DFT results

Q: What does r2SCAN on r2SCAN+rVV10 geometries give for a surface Hf atom (bonded to 4 O and 2 F, and to N of the adsorbate; 1.0 Å below the adsorbate-free surface's top heavy atom) beside intact adsorbed pyridine on fluorinated monoclinic HfO2(001) with 7.6 × 10¹⁴ bridging F atoms/cm² (adsorbate coverage of 0.95 per nm²) (remark: one of several forms of this termination; the surface is metastable, as it has a lower form)?
A: The net Bader charge of the hafnium atom in the ground state is 2.66 e and the Q_Bader of Hf (final state, incl. core-hole charge) is 2.82 e.